First-principles data

Q: What does r²SCAN give for tetragonal TlHBr2 [I4/mcm]?
A: The V/N is 28.1 Å^3/atom.